Simulation summary

According to PBEsol, the (100) surface of FeCoPt2 [I4/mmm] (9.4 Å film) has a nearest-neighbor distance averaged over all atoms of 2.581 angstrom, a slab thickness d between the centres of the outermost atoms of 7.491 angstrom and a smallest interatomic separation of 2.522 angstrom. According to r²SCAN+D3(BJ)-ATM, a neutral oxygen monovacancy (v_O) (site 1 of 3) in BeV₂O₆ [C2, No. 5] (36 atoms per supercell) (remark: doubtful: differences from other cells or methods may come from unequal k-meshes, smearings or other settings) has a largest atomic spin magnetic moment of 0.746 Bohr magnetons. At the LDA level, a neutral gallium antisite on the phosphorus site (GaP) (site 6 of 6) in Ga₂Al₂P₃As [P1, No. 1] (32-atom simulation cell, with respect to the elemental phases) (remark: doubtful: it includes the strain energy of another functional's geometry) shows an E_f of 3.40 eV. According to PET-OMat-S (machine-learned potential), MnCd6 [Cmcm] has an elastic Debye temperature θD of 181.5 K. At the r²SCAN+SOC level, Hg₃Zn₂Te₅ [I-4m2, No. 119] (remark: doubtful: it includes the strain energy of another functional's geometry) shows an enthalpy of formation of -0.35 eV/atom. According to r2SCAN, a (1 0 1)-oriented surface of FeIn₂S₄ [I-42m, No. 121] (9.9 Å thick film) (remark: doubtful: it includes the strain energy of another functional's geometry) has a γ_surf of 0.58 J m-2. According to PBEsol+D3(BJ), a (1 0 0)-oriented surface of Cd₅S₃Se₂ [Imm2, No. 44] (8.4 Å thick film) has an E_vac − E_CBM of 4.35 eV. According to WC, a neutral molybdenum monovacancy (VMo) (6-fold site) in Mo₁₀Si₅P [C2, No. 5] (32 atoms per supercell) has an electronic DOS in a window of about ±0.4 eV centered on the Fermi energy of 0.646 states/eV per atom. At the r2SCAN level, Ni2BiSbAsP [P21] shows a mass density of 8.503 g/cm³, a nearest-neighbor distance averaged over all atoms of 2.435 angstrom, a lattice constant a of 5.997 angstrom, a unit-cell parameter b of 6.011 angstrom, a c-axis lattice parameter of 6.008 angstrom and a β angle of the conventional unit cell of 92.26 °. According to HSE06+D3, ScOI [C2/m, No. 12] has an average layer-to-layer distance of 9.838 angstrom. At the mBEEF level, a (0 1 0)-oriented surface of HfZrVN₃ [Imm2, No. 44] (8.9 Å thick film) shows a magnetic moment per atom of 0.37 μB/atom. At the PET-OMat-S (machine-learned potential) level, L10 TaIr shows a frequency of the lowest Γ-point optical mode (negative values denote imaginary frequencies) of 117.9 cm-1. According to PBEsol, a (1 1 0)-oriented surface of CoAsO₄ [Imma, No. 74] (6.0 Å thick film) has a γ_surf of 1.02 J m-2. At the BLYP level, a (1 1 0)-oriented surface of OsRuP₄ [P2/m, No. 10] (5.0 Å thick film) (remark: doubtful: it includes the strain energy of another functional's geometry) shows a γ_surf of 0.60 J m-2. At the TASK level, HfTaSi [I4/mmm, No. 139] shows an electronic DOS in a window of about ±0.2 eV centered on the Fermi energy of 0.355 states/eV per atom. At the PBEsol level, a neutral As interstitial in LaY3As4 [Cmmm] (48-atom cell) shows an electronic DOS in a window of about ±0.4 eV centered on the Fermi energy of 0.174 states/eV per atom. At the PBEsol level, a neutral rhodium monovacancy (VRh) (site 1 of 2) in Ti₂MnFeRh₂Al₂ [P-4m2, No. 115] (32-atom simulation cell, with respect to the elemental phases) shows an E_f of 3.81 eV. At the r²SCAN+SOC level, a (0 0 1)-oriented surface of La₂AsSe [I4₁/amd, No. 141] (12.1 Å thick film) shows an electronic DOS in a window of about ±0.2 eV centered on the Fermi energy of 0.402 states/eV per atom. According to HISS, a (11-20)-oriented surface of Ru₂Ni₂Cu₃ [R3m, No. 160] (3.9 Å thick film) (remark: doubtful) has a largest atomic spin magnetic moment of 1.853 Bohr magnetons. At the rVV10 level, a freestanding sheet of Co₂AsTe₂ [P6₃/mmc, No. 194] (1-layer-thick film) shows a cleavage energy Ecl of 0.57 J m-2. According to r2SCAN, a rhodium-on-niobium substitution (RhNb) in ferroelectric LiNbO₃ (1/8 substitution) has a net spin magnetic moment per cell of 2 Bohr magnetons and a largest atomic spin magnetic moment of 0.916 Bohr magnetons. According to r²SCAN+rVV10, a neutral sulfur monovacancy (VS) (site 1 of 4) in TiPtS₄ [P-3m1, No. 164] (36 atoms per supercell) has a theoretical largest gap near EF of 0.388 eV and a theoretical E_LUMO − E_HOMO of 0.000 eV. At the r2SCAN level, an arsenic-on-sulfur substitution (AsS) in CuAu-ordered CuInS₂ [P-4m2, No. 115] (1/16 substitution) shows an energy of substitution of 1.45 eV. At the r2SCAN level, the (100) surface of Hf2MoZn2 [Cmmm] (5.4 Å film) shows a vacuum work function of 3.89 eV. At the HSE06 level, a (1 1 0)-oriented surface of TiV₅Mn₄ [P4/mmm, No. 123] (8.1 Å thick film) (remark: doubtful: it includes the strain energy of another functional's geometry) shows a γ_surf of 3.32 J m-2. At the HSE06 level, a germanium-on-silicon substitution (GeSi) in ZnSiO₃ ilmenite (x_Ge = 12.5%) shows a lattice constant a of 4.772 angstrom, a c-axis lattice parameter of 13.83 angstrom, a mean dopant–neighbour distance over the 6 closest atoms of 1.880 angstrom and a ΔV/V (per-atom volumes) of 1.308 %. At the Stillinger-Weber (force field) level, ZnCdHg₆S₄Te₂Se₂ [Cm, No. 8] shows a compression modulus of 58 GPa. At the HSE06 level, the (10-10) surface of Ti2NiAl3 [P63/mmc] (8.8 Å film) shows an electronic DOS in a window of about ±0.2 eV centered on the Fermi energy of 0.341 states/eV per atom, a spin polarization P close to the Fermi level of -28.87 % and a largest atomic spin magnetic moment of 1.181 Bohr magnetons. According to PET-OMAD-S (machine-learned potential), Pd₂ZnSi₂ [C2/m, No. 12] has a cell volume per atom of 15.7 A^3/atom. At the r2SCAN level, Ta₂W₂S₃Se₅ [P3m1, No. 156] shows an electronic DOS in a window of about ±0.4 eV centered on the Fermi energy of 0.328 states/eV per atom. According to r2SCAN, RbKCdO₂ [I4mm, No. 107] has a theoretical Eg of 1.99 eV. At the PBEsol level, a neutral antimony antisite on the palladium site (SbPd) (12-fold site) in Pd₆Sb₂P [P31m, No. 157] (27-atom simulation cell, with respect to the elemental phases) shows an E_f of 1.29 eV.